Relaxed structures from a DFT study of these cases:
- an O vacancy with added 2 H near the interface of amorphous HfO2 on monolayer WS2
- an O vacancy near the interface of amorphous HfO2 on monolayer WS2

They can include metastable forms and reference structures, such as a clean host or a free molecule. Learned potentials proposed many of the starting structures, and made any amorphous part.

A periodic cell (H10Hf46O95S32W16, charge +1, net moment 1 μB), relaxed in r2SCAN+rVV10:
199
Lattice="12.6808 0 0 0 10.9819 0 0 0 19.6542" pbc="T T T"
S 7.702 1.447 1.434
S 1.415 1.432 1.514
S 4.567 1.436 1.525
S 10.918 1.404 1.547
S 9.348 4.142 1.501
S 12.514 4.146 1.513
S 2.988 4.168 1.547
S 6.149 4.169 1.506
S 1.423 6.904 1.498
S 4.561 6.938 1.538
S 7.738 6.918 1.477
S 10.928 6.887 1.457
S 3.017 9.676 1.507
S 6.164 9.686 1.521
S 9.359 9.69 1.495
S 12.546 9.665 1.469
W 9.328 5.996 3.032
W 7.751 8.746 3.044
W 10.976 8.717 3.014
W 2.982 0.522 3.084
W 6.184 0.539 3.079
W 12.544 0.476 3.074
W 9.219 0.56 3.055
W 1.406 3.248 3.105
W 7.739 3.241 3.055
W 4.579 3.262 3.093
W 10.922 3.254 3.086
W 2.995 6.003 3.093
W 6.168 6.007 3.064
W 12.504 5.992 3.054
W 1.424 8.737 3.051
W 4.593 8.763 3.084
S 4.578 1.428 4.65
S 10.874 1.388 4.628
S 6.18 4.184 4.632
S 9.325 4.18 4.625
S 12.496 4.185 4.644
S 1.403 6.916 4.635
S 4.598 6.925 4.639
S 7.764 6.925 4.607
S 10.902 6.907 4.584
S 9.366 9.643 4.553
S 12.524 9.62 4.597
S 3.001 9.661 4.626
S 6.191 9.669 4.645
S 1.399 1.412 4.662
S 7.717 1.465 4.688
S 3.006 4.178 4.67
H 8.889 10.084 6.658
H 1.896 9.834 6.756
H 11.155 7.182 7.002
H 8.977 3.417 7.149
H 2.356 2.123 7.341
O 11.86 10.658 7.295
O 11.982 2.539 7.372
H 6.295 5.459 7.356
O 12 7.369 7.434
O 9.083 10.719 7.362
Hf 10.617 1.159 7.481
O 1.639 9.233 7.465
O 6.688 6.322 7.56
O 1.593 4.697 7.686
O 3.636 6.671 7.653
O 5.315 3.9 7.843
O 8.899 2.841 7.933
O 5.259 1.206 8.21
Hf 3.602 4.812 8.272
O 3.917 10.105 8.256
Hf 0.845 2.905 8.448
Hf 12.418 9.191 8.389
O 11.08 4.902 8.458
O 7.461 8.977 8.513
Hf 6.694 2.684 8.667
Hf 0.111 5.83 8.653
Hf 3.135 8.253 8.657
Hf 3.338 1.131 8.78
Hf 5.875 10.214 8.87
O 1.244 7.512 9.147
O 7.438 0.64 9.278
O 1.142 1.132 9.26
Hf 7.171 7.023 9.281
O 10.379 0.723 9.409
O 9.107 6.416 9.433
O 10.618 8.818 9.412
Hf 8.998 10.053 9.417
O 3.09 3.056 9.536
O 5.22 8.094 9.52
O 7.454 4.457 9.593
Hf 9.591 4.383 9.68
O 0.659 4.214 10.01
O 3.603 5.51 10.18
O 0.427 9.751 10.231
O 5.943 2.549 10.504
O 12.166 6.535 10.518
O 3.142 0.405 10.595
O 11.135 3.167 10.625
O 3.002 8.342 10.772
O 5.662 10.604 10.786
O 8.38 8.508 10.866
O 8.532 2.651 10.958
Hf 10.159 7.328 10.988
O 6.409 6.222 11.091
Hf 1.088 0.521 11.211
Hf 0.801 8.02 11.227
Hf 10.264 1.543 11.319
Hf 4.544 7 11.285
O 8.821 10.909 11.332
Hf 7.059 1.06 11.434
O 10.215 5.318 11.425
Hf 2.878 3.972 11.511
Hf 6.782 4.167 11.595
Hf 12.163 4.666 11.739
O 1.475 5.382 12.037
Hf 3.969 10.182 11.997
O 1.699 2.317 12.096
O 11.583 8.321 12.132
O 11.979 0.728 12.201
O 4.828 4.201 12.292
O 5.213 8.585 12.483
O 1.924 10.171 12.466
Hf 8.197 9.271 12.789
O 6.83 2.42 13.04
O 8.161 4.662 13.042
O 9.246 7.373 13.002
O 3.713 6.544 13.107
O 1.46 7.849 13.061
O 4.442 0.609 13.182
O 7.045 10.848 13.168
O 9.752 1.687 13.292
O 12.244 3.549 13.424
O 12.121 6.129 13.635
O 9.882 9.817 13.559
O 2.769 3.985 13.697
Hf 1.775 6.059 14.028
Hf 11.002 7.935 14.106
Hf 11.114 0.355 14.17
Hf 1.286 2.573 14.185
O 5.99 5.921 14.168
Hf 8.502 3.009 14.321
Hf 4.992 7.709 14.343
Hf 8.02 6.27 14.42
O 7.145 8.29 14.406
Hf 1.547 9.424 14.422
Hf 5.891 0.869 14.512
Hf 4.628 4.434 14.483
O 12.196 9.579 14.567
O 1.67 0.524 14.666
O 3.531 9.1 14.792
O 4.775 2.483 15.172
Hf 11.526 4.77 15.205
O 9.956 6.152 15.156
O 0.915 4.555 15.339
O 12.403 1.742 15.375
O 1.331 7.519 15.401
O 10.152 3.256 15.484
O 7.759 4.516 15.522
O 3.432 5.839 15.46
O 7.505 1.772 15.572
O 5.678 10.276 15.703
O 10.139 0.529 15.838
O 9.903 8.685 15.894
O 2.228 2.58 16.123
O 11.951 6.555 16.408
O 5.198 7.774 16.359
O 7.816 6.91 16.49
O 5.255 4.507 16.602
Hf 7.046 8.864 16.643
O 1.612 9.657 16.641
Hf 1.244 0.708 16.736
Hf 3.868 9.5 16.846
Hf 11.187 2.077 17.077
Hf 4.2 2.443 17.131
Hf 10.138 7.097 17.146
O 11.797 4.084 17.18
O 8.044 10.506 17.157
O 3.31 0.514 17.302
Hf 1.196 3.974 17.322
Hf 0.792 7.72 17.281
O 12.039 0.104 17.418
Hf 7.175 5.056 17.361
Hf 10.22 10.169 17.395
Hf 3.781 5.989 17.46
Hf 7.713 1.53 17.565
O 3.031 7.908 17.798
O 5.764 1.565 17.938
O 1.596 5.918 17.851
O 0.511 2.199 18.027
O 11.565 8.445 17.962
O 7.822 3.419 18.14
O 3.218 3.998 18.053
O 9.72 1.236 18.222
O 9.129 5.646 18.245
O 5.605 9.379 18.163
O 8.901 8.497 18.263
O 5.639 6.067 18.518
H 5.797 10.197 18.644
H 9.495 4.894 18.728
H 5.788 6.776 19.156
H 8.793 8.371 19.214

A periodic cell (H10Hf46O95S32W16), relaxed in r2SCAN+rVV10:
199
Lattice="12.6808 0 0 0 10.9819 0 0 0 19.6542" pbc="T T T"
S 7.679 1.402 1.331
S 1.404 1.397 1.542
S 6.152 4.128 1.535
S 9.324 4.111 1.524
S 12.499 4.109 1.538
S 1.411 6.867 1.524
S 7.733 6.904 1.486
S 10.918 6.858 1.473
S 3 9.64 1.528
S 12.544 9.63 1.496
S 6.147 9.67 1.542
S 9.355 9.691 1.525
S 4.561 1.395 1.558
S 10.895 1.361 1.581
S 2.979 4.129 1.57
S 4.549 6.908 1.552
W 9.308 5.989 3.05
W 10.978 8.684 3.037
W 12.54 0.432 3.102
W 2.963 0.469 3.113
W 6.245 0.551 3.095
W 9.123 0.596 3.073
W 7.733 3.105 3.07
W 1.395 3.215 3.132
W 4.571 3.227 3.115
W 10.907 3.22 3.108
W 2.989 5.965 3.113
W 6.172 5.997 3.074
W 12.49 5.957 3.077
W 1.419 8.701 3.079
W 4.563 8.732 3.105
W 7.741 8.726 3.056
S 10.851 1.348 4.647
S 6.191 4.148 4.632
S 9.294 4.146 4.638
S 7.752 6.915 4.624
S 10.888 6.878 4.613
S 12.522 9.583 4.628
S 9.351 9.65 4.55
S 1.39 1.377 4.692
S 4.58 1.388 4.666
S 3.003 4.144 4.695
S 12.477 4.15 4.667
S 1.396 6.875 4.655
S 4.597 6.891 4.654
S 2.986 9.615 4.668
S 6.181 9.654 4.654
S 7.693 1.442 4.821
H 8.941 10.076 6.628
H 11.453 7.369 6.74
H 8.966 3.398 7.108
H 6.319 5.454 7.312
O 11.902 10.679 7.327
Hf 10.639 1.163 7.432
H 2.34 2.072 7.39
O 12.01 2.554 7.423
O 12.178 7.472 7.382
O 9.136 10.685 7.358
O 6.596 6.334 7.598
O 3.589 6.69 7.559
O 1.605 4.657 7.712
O 5.261 3.866 7.798
O 8.92 2.865 7.925
O 4.248 9.793 7.866
O 1.865 9.748 8.015
Hf 3.604 4.864 8.197
O 5.02 1.139 8.311
Hf 3.018 0.446 8.361
Hf 12.59 9.267 8.434
Hf 0.867 2.873 8.494
O 11.119 4.915 8.452
O 7.49 8.988 8.506
Hf 6.6 2.627 8.622
Hf 0.122 5.866 8.578
Hf 3.237 8.214 8.706
Hf 5.932 10.249 8.844
O 1.295 7.499 9.126
O 7.429 0.71 9.194
O 1.1 1.099 9.294
Hf 7.162 7.062 9.277
O 10.38 0.747 9.383
O 9.086 6.39 9.405
O 10.674 8.834 9.42
Hf 9.065 10.048 9.385
O 3.161 3.067 9.621
O 7.42 4.398 9.55
Hf 9.566 4.372 9.622
O 5.228 8.049 9.607
H 4.001 2.571 9.704
O 0.793 4.18 10.099
O 3.57 5.576 10.101
O 3.16 0.117 10.306
O 12.153 6.507 10.438
O 0.425 9.691 10.382
O 5.891 2.553 10.492
O 11.154 3.184 10.571
O 3.027 8.262 10.849
O 8.409 8.518 10.843
O 5.774 10.57 10.784
O 8.54 2.672 10.961
Hf 10.16 7.335 10.952
O 6.481 6.235 11.097
Hf 1.132 0.49 11.238
Hf 0.84 7.902 11.233
Hf 10.274 1.562 11.283
O 8.816 10.935 11.282
Hf 7.062 1.089 11.429
O 10.203 5.314 11.403
Hf 4.575 6.89 11.367
Hf 2.751 4.08 11.504
Hf 6.777 4.184 11.557
Hf 12.135 4.687 11.698
Hf 4.034 10.136 11.878
O 1.441 5.583 12.007
O 1.774 2.304 12.098
O 11.591 8.241 12.12
O 12.007 0.761 12.174
O 4.782 4.414 12.198
O 5.254 8.574 12.471
O 2.068 10.275 12.52
Hf 8.204 9.303 12.762
O 4.535 0.6 13.045
O 6.796 2.473 13.01
O 8.133 4.696 13.028
O 9.24 7.4 12.99
O 1.443 7.942 13.094
O 3.702 6.615 13.224
O 7.122 10.917 13.193
O 9.758 1.723 13.261
O 12.282 3.591 13.376
O 9.905 9.845 13.502
O 2.722 4.081 13.644
O 12.135 6.168 13.677
Hf 11.118 0.397 14.146
Hf 1.734 6.136 14.066
Hf 11.002 7.973 14.085
Hf 1.296 2.612 14.181
O 5.979 5.998 14.191
Hf 8.487 3.035 14.303
Hf 8.024 6.306 14.406
Hf 5.031 7.822 14.372
O 7.175 8.34 14.411
Hf 1.566 9.494 14.435
Hf 5.867 0.906 14.481
Hf 4.588 4.54 14.473
O 12.205 9.63 14.53
O 1.691 0.58 14.684
O 3.521 9.121 14.855
O 4.736 2.543 15.094
Hf 11.516 4.813 15.22
O 9.962 6.206 15.154
O 12.402 1.789 15.345
O 0.895 4.59 15.343
O 10.15 3.294 15.448
O 1.3 7.578 15.433
O 7.771 4.557 15.505
O 3.352 5.811 15.527
O 7.482 1.812 15.555
O 5.671 10.282 15.657
O 10.142 0.566 15.807
O 9.919 8.73 15.879
O 2.225 2.641 16.111
O 5.206 7.802 16.391
O 11.946 6.562 16.471
O 7.828 6.95 16.485
O 5.253 4.541 16.568
Hf 1.253 0.759 16.744
Hf 7.055 8.902 16.659
O 1.606 9.708 16.669
Hf 3.866 9.543 16.881
Hf 11.183 2.11 17.057
Hf 4.199 2.516 17.085
O 8.049 10.554 17.114
O 11.785 4.105 17.178
Hf 10.13 7.147 17.151
O 3.315 0.569 17.282
Hf 1.19 4.025 17.326
Hf 7.185 5.092 17.348
Hf 0.781 7.763 17.316
O 12.039 0.152 17.393
Hf 10.219 10.216 17.378
Hf 3.773 6.025 17.493
Hf 7.699 1.564 17.57
O 3.02 7.947 17.816
O 5.746 1.625 17.884
O 1.587 5.958 17.885
O 0.515 2.242 18.017
O 11.553 8.505 17.959
O 7.844 3.453 18.101
O 3.216 4.037 18.055
O 9.724 1.268 18.191
O 9.125 5.688 18.241
O 5.615 9.44 18.16
O 8.886 8.555 18.254
O 5.65 6.051 18.52
H 5.806 10.202 18.724
H 9.484 4.969 18.779
H 8.798 8.498 19.216
H 5.788 6.626 19.284

A periodic cell (H10Hf46O95S32W16, charge +4), relaxed in r2SCAN+rVV10:
199
Lattice="12.6808 0 0 0 10.9819 0 0 0 19.6542" pbc="T T T"
S 1.367 1.414 1.543
S 4.508 1.419 1.542
S 7.668 1.411 1.493
S 10.883 1.415 1.518
S 6.085 4.146 1.52
S 9.282 4.132 1.499
S 12.471 4.14 1.511
S 1.372 6.902 1.509
S 4.497 6.913 1.547
S 7.67 6.893 1.48
S 10.871 6.882 1.46
S 2.951 9.664 1.522
S 6.087 9.663 1.529
S 9.28 9.665 1.48
S 12.481 9.667 1.476
S 2.936 4.154 1.568
W 9.265 0.5 3.044
W 9.268 5.983 3.03
W 7.684 8.724 3.042
W 10.885 8.725 3.008
W 2.939 0.494 3.111
W 6.103 0.498 3.094
W 12.458 0.485 3.085
W 1.352 3.238 3.115
W 4.526 3.24 3.117
W 7.688 3.239 3.063
W 10.868 3.249 3.076
W 2.935 5.993 3.111
W 6.105 5.985 3.076
W 12.455 5.986 3.051
W 1.36 8.733 3.066
W 4.523 8.739 3.1
S 7.699 1.415 4.636
S 10.83 1.399 4.616
S 9.271 4.171 4.622
S 12.438 4.184 4.64
S 1.336 6.909 4.644
S 7.704 6.906 4.61
S 10.842 6.899 4.571
S 9.292 9.615 4.55
S 12.445 9.623 4.599
S 1.343 1.398 4.677
S 4.526 1.405 4.678
S 2.942 4.165 4.692
S 6.129 4.164 4.65
S 4.539 6.905 4.657
S 2.93 9.633 4.659
S 6.13 9.639 4.652
H 11.304 7.919 6.596
H 8.821 9.892 6.695
H 2.427 2.718 6.818
H 8.813 3.414 7.093
O 12.048 7.866 7.212
O 11.917 10.883 7.237
O 11.712 2.704 7.319
H 11.302 3.616 7.35
O 9.088 10.55 7.349
Hf 10.431 1.085 7.417
H 6.166 5.433 7.372
O 6.642 6.262 7.537
O 3.43 6.584 7.626
O 2.505 2.611 7.784
O 8.803 2.824 7.87
O 5.139 3.9 7.923
O 4.242 9.846 7.869
O 1.865 9.922 7.97
O 1.219 4.792 8.071
O 5.082 1.137 8.279
Hf 3.396 4.771 8.259
O 11.058 4.883 8.335
Hf 3.059 0.559 8.388
Hf 12.529 6.209 8.354
Hf 12.611 9.525 8.48
Hf 3.169 8.272 8.602
O 7.509 8.899 8.571
Hf 6.517 2.629 8.663
Hf 5.97 10.211 8.829
Hf 0.395 3.013 8.892
O 1.144 7.71 8.968
O 7.465 0.67 9.211
O 10.41 0.678 9.345
O 1.029 1.195 9.314
Hf 7.124 6.93 9.27
O 9.105 6.367 9.447
O 5.186 7.975 9.511
O 10.729 8.8 9.461
Hf 9.077 9.951 9.456
O 7.416 4.435 9.586
Hf 9.524 4.352 9.666
O 3.631 5.189 10.194
O 3.191 0.213 10.306
O 11.387 3.101 10.307
O 12.243 6.402 10.352
O 0.464 9.764 10.44
O 5.965 2.519 10.547
O 1.143 3.729 10.565
O 2.962 8.196 10.684
O 5.812 10.514 10.762
O 8.705 2.71 10.903
O 8.47 8.488 10.909
Hf 10.185 7.261 11.006
O 6.386 6.191 11.111
Hf 0.837 7.915 11.202
Hf 1.213 0.547 11.295
Hf 10.356 1.547 11.258
Hf 4.51 6.928 11.281
O 8.921 10.939 11.295
Hf 7.12 1.028 11.424
O 10.318 5.199 11.382
Hf 6.783 4.154 11.636
Hf 2.859 4.002 11.804
Hf 12.294 4.662 11.8
Hf 4.092 10.207 11.911
O 1.507 5.562 12.076
O 11.646 8.159 12.107
O 12.089 0.804 12.182
O 2.086 2.145 12.34
O 4.89 4.156 12.428
O 5.146 8.533 12.454
O 2.14 10.261 12.523
Hf 8.285 9.262 12.817
O 4.659 0.666 12.997
O 6.965 2.409 12.994
O 8.196 4.688 13.028
O 9.326 7.347 13.017
O 3.737 6.494 13.129
O 1.495 7.924 13.058
O 9.848 1.724 13.223
O 7.16 10.848 13.171
O 12.417 3.495 13.378
O 9.996 9.812 13.514
O 12.183 6.084 13.662
O 2.758 4.098 13.829
Hf 1.791 6.134 14.108
Hf 11.082 7.943 14.12
Hf 11.177 0.392 14.164
O 6.039 5.933 14.225
Hf 1.4 2.525 14.304
Hf 8.583 3.031 14.296
Hf 8.077 6.279 14.432
Hf 5.02 7.709 14.364
O 7.188 8.294 14.378
Hf 1.627 9.468 14.444
Hf 5.958 0.894 14.495
O 12.271 9.624 14.514
Hf 4.681 4.478 14.578
O 1.799 0.522 14.775
O 3.575 9.073 14.864
O 4.796 2.473 15.182
O 10.022 6.165 15.175
Hf 11.583 4.784 15.276
O 12.479 1.723 15.4
O 0.953 4.579 15.422
O 1.305 7.575 15.428
O 7.563 1.798 15.531
O 10.239 3.248 15.458
O 7.833 4.519 15.524
O 3.494 5.933 15.518
O 5.722 10.309 15.676
O 10.199 0.542 15.824
O 9.993 8.697 15.877
O 2.282 2.591 16.209
O 5.274 7.81 16.383
O 11.997 6.538 16.477
O 7.878 6.93 16.486
O 5.306 4.502 16.636
Hf 7.092 8.888 16.631
O 1.659 9.656 16.707
Hf 1.306 0.697 16.83
Hf 3.923 9.504 16.892
Hf 11.245 2.072 17.099
O 8.106 10.531 17.112
Hf 4.261 2.437 17.173
O 11.825 4.074 17.237
Hf 10.175 7.11 17.156
Hf 0.826 7.739 17.337
O 3.366 0.52 17.383
Hf 1.237 3.991 17.396
Hf 7.238 5.069 17.365
Hf 10.263 10.177 17.385
O 12.078 0.108 17.452
Hf 7.777 1.55 17.523
Hf 3.828 6.004 17.523
O 1.644 5.936 17.913
O 3.094 7.917 17.852
O 5.843 1.555 17.954
O 11.6 8.457 17.991
O 0.548 2.202 18.085
O 7.877 3.43 18.143
O 3.278 4.008 18.098
O 9.76 1.24 18.224
O 8.927 8.523 18.246
O 5.683 9.449 18.164
O 9.173 5.665 18.268
O 5.711 6.091 18.54
H 5.863 10.317 18.56
H 9.553 4.892 18.703
H 5.888 6.848 19.112
H 8.798 8.377 19.19

A periodic cell (H10Hf46O95S32W16, charge +4), relaxed in r2SCAN+rVV10:
199
Lattice="12.6808 0 0 0 10.9819 0 0 0 19.6542" pbc="T T T"
S 7.732 1.473 1.497
S 10.948 1.48 1.522
S 6.148 4.212 1.527
S 9.349 4.193 1.501
S 12.538 4.2 1.521
S 10.937 6.942 1.461
S 1.436 6.963 1.514
S 7.733 6.958 1.482
S 3.016 9.732 1.53
S 6.151 9.732 1.535
S 9.347 9.73 1.478
S 12.547 9.731 1.478
S 1.433 1.481 1.553
S 4.569 1.486 1.555
S 2.999 4.219 1.578
S 4.56 6.983 1.554
W 9.331 0.564 3.047
W 9.332 6.045 3.031
W 7.751 8.791 3.044
W 10.95 8.787 3.008
W 12.523 0.549 3.091
W 2.999 0.561 3.123
W 6.169 0.565 3.102
W 1.417 3.302 3.131
W 4.587 3.309 3.126
W 7.756 3.302 3.064
W 10.932 3.312 3.083
W 12.519 6.048 3.057
W 2.999 6.058 3.12
W 6.169 6.056 3.079
W 1.424 8.796 3.069
W 4.587 8.807 3.107
S 7.766 1.48 4.64
S 10.897 1.463 4.627
S 6.201 4.234 4.646
S 9.335 4.235 4.626
S 1.397 6.975 4.65
S 7.771 6.973 4.612
S 10.905 6.961 4.571
S 9.36 9.679 4.553
S 12.51 9.684 4.6
S 1.403 1.461 4.691
S 4.591 1.473 4.687
S 3.004 4.235 4.708
S 12.498 4.246 4.653
S 4.603 6.973 4.665
S 2.991 9.696 4.666
S 6.197 9.705 4.657
H 11.279 8.036 6.624
H 8.846 9.945 6.694
H 4.861 3.14 6.988
H 8.832 3.388 7.122
H 6.217 5.451 7.188
O 12.025 7.929 7.229
O 11.922 10.864 7.211
Hf 10.488 1.098 7.441
O 11.741 2.739 7.433
O 9.088 10.59 7.37
O 6.582 6.273 7.531
H 11.311 3.672 7.564
O 3.38 6.566 7.622
O 5.14 3.768 7.679
O 8.83 2.792 7.894
O 4.235 9.845 7.862
O 1.189 4.843 8.049
O 1.872 9.918 7.968
O 5.127 1.132 8.242
O 2.569 2.654 8.155
Hf 3.28 4.731 8.228
O 10.941 4.918 8.259
Hf 12.45 6.22 8.319
Hf 3.059 0.6 8.397
O 7.507 8.89 8.548
Hf 12.638 9.568 8.526
Hf 3.137 8.268 8.578
Hf 6.649 2.496 8.739
Hf 0.607 2.91 8.81
Hf 5.953 10.169 8.816
O 1.1 7.703 8.955
O 7.472 0.656 9.217
O 0.902 1.014 9.3
Hf 7.091 6.934 9.255
O 10.424 0.639 9.365
O 7.357 4.377 9.542
O 9.046 6.344 9.458
O 5.177 7.991 9.501
O 10.708 8.776 9.484
Hf 9.075 9.936 9.459
Hf 9.501 4.341 9.662
O 3.622 5.12 10.136
O 3.184 0.222 10.307
O 11.296 3.126 10.341
O 12.191 6.348 10.313
O 0.462 9.696 10.508
O 5.938 2.469 10.558
O 1.078 3.645 10.566
O 2.935 8.144 10.654
O 5.82 10.482 10.752
O 8.627 2.67 10.884
O 8.428 8.467 10.904
Hf 10.146 7.246 11.007
O 6.354 6.158 11.079
Hf 0.814 7.821 11.189
Hf 1.184 0.501 11.303
Hf 10.332 1.548 11.251
Hf 4.481 6.91 11.265
O 8.881 10.916 11.3
O 10.265 5.198 11.392
Hf 7.085 0.995 11.492
Hf 6.752 4.128 11.628
Hf 12.238 4.605 11.749
Hf 2.821 3.958 11.773
Hf 4.091 10.204 11.9
O 1.468 5.539 12.017
O 11.628 8.091 12.106
O 12.061 0.791 12.18
O 2.068 2.112 12.345
O 4.854 4.123 12.401
O 5.113 8.505 12.441
O 2.163 10.259 12.538
Hf 8.267 9.238 12.818
O 4.725 0.668 12.946
O 6.934 2.402 13.019
O 8.163 4.668 13.02
O 9.293 7.332 13.021
O 1.487 7.91 13.038
O 3.708 6.462 13.097
O 9.818 1.712 13.218
O 7.174 10.832 13.231
O 12.388 3.49 13.37
O 9.987 9.783 13.495
O 12.181 6.075 13.677
O 2.719 4.086 13.799
Hf 1.748 6.109 14.077
Hf 11.065 7.913 14.119
Hf 11.147 0.367 14.155
O 6.009 5.901 14.202
Hf 1.367 2.51 14.296
Hf 8.56 3.019 14.301
Hf 8.045 6.261 14.428
Hf 4.981 7.672 14.356
O 7.147 8.269 14.372
Hf 1.611 9.447 14.433
Hf 5.941 0.882 14.527
O 12.252 9.598 14.508
Hf 4.645 4.453 14.556
O 1.77 0.504 14.772
O 3.562 9.065 14.858
O 4.753 2.449 15.172
O 9.993 6.14 15.165
Hf 11.563 4.765 15.264
O 12.448 1.707 15.39
O 0.933 4.558 15.417
O 1.304 7.552 15.414
O 7.54 1.787 15.545
O 10.215 3.23 15.457
O 7.806 4.504 15.523
O 3.475 5.92 15.488
O 5.689 10.3 15.702
O 10.171 0.52 15.816
O 9.953 8.679 15.871
O 2.253 2.573 16.203
O 11.971 6.538 16.447
O 5.245 7.784 16.371
O 7.849 6.91 16.481
O 5.276 4.481 16.618
Hf 7.066 8.865 16.63
O 1.637 9.638 16.697
Hf 1.278 0.678 16.822
Hf 3.901 9.489 16.89
Hf 11.218 2.057 17.091
Hf 10.149 7.093 17.146
O 8.075 10.512 17.117
Hf 4.228 2.424 17.17
O 11.798 4.065 17.23
Hf 0.803 7.724 17.318
O 12.051 0.088 17.44
O 3.337 0.504 17.382
Hf 1.208 3.974 17.39
Hf 7.207 5.051 17.362
Hf 10.236 10.158 17.381
Hf 7.751 1.532 17.537
Hf 3.8 5.99 17.501
O 3.07 7.898 17.844
O 1.615 5.923 17.896
O 5.812 1.549 17.951
O 11.574 8.439 17.979
O 0.516 2.185 18.076
O 7.854 3.416 18.143
O 3.249 3.996 18.09
O 9.738 1.222 18.221
O 8.903 8.505 18.247
O 5.659 9.392 18.174
O 9.143 5.654 18.263
O 5.675 6.068 18.532
H 5.849 10.238 18.605
H 9.524 4.881 18.7
H 5.843 6.833 19.097
H 8.771 8.332 19.186
